Calculated properties

GGA-PBEsol predicts that tetragonal TaV2 (space group I4/mmm, No. 139) (on the lattice of ZrV2) (remark: doubtful) has a ρ_ab (phonon-limited, 300 K) of 39.70 μΩ-cm, a phonon resistivity ρ_ph parallel to c at room temperature of 78.85 μΩ-cm, an e-ph coupling constant of 1.452 and an electron MFP at room temperature of 1.343 nm. GGA-PBEsol gives tetragonal BaWO4 (+3% biaxial strain in the (001) plane, other dimensions held) a lowest optical-branch frequency at the BZ center (negative for an imaginary mode) of 62.90 cm^-1, a one-third of the trace of the high-frequency dielectric tensor of 3.406, a long-wavelength index of refraction (isotropic average) of 1.845 and a n_e − n_o of 0.002. In experiments on unstrained BaWO4 (tetragonal, I41/a), the refractive index is 1.84 (at 1064 nm). r²SCAN gives tetragonal Y4Ti4Ga3Ge (space group I4mm, No. 107) (remark: doubtful) a volume per atom of 21.6 Å³/atom. r²SCAN predicts that orthorhombic MgHgS2 (space group Pmn2_1, No. 31) (on the lattice of MgHgSe2) has a lowest optical-branch frequency at the BZ center (negative for an imaginary mode) of 27.75 cm^-1. SevenNet-0 (machine-learned potential) gives rhombohedral Ga3AlP2Sb2 (space group R3m, No. 160) an isotropic shear modulus μ (Hill approximation) of 18.30 GPa, a Young's modulus E in the Hill approximation of 48.67 GPa, an elastic stiffness coefficient c11 of 75.27 GPa, an elastic stiffness coefficient c12 of 34.18 GPa, an elastic stiffness coefficient c13 of 30.46 GPa and an elastic stiffness coefficient c33 of 89.43 GPa. HSE predicts that trigonal SrCa2F6 (space group P-31m, No. 162) (-0.8% biaxial strain in the (0001) plane) has a volume per atom of 17.0 Å³/atom. rev-vdW-DF2 predicts that InCdBiBr2Cl4 (space group C2) has a calculated electronic band gap of 2.99 eV. r2SCAN+rVV10 gives orthorhombic FeNiCo2Ge8 (space group Immm, No. 71) a mean density of states in a window of roughly ±0.4 eV centred on E_F of 0.403 states/eV per atom.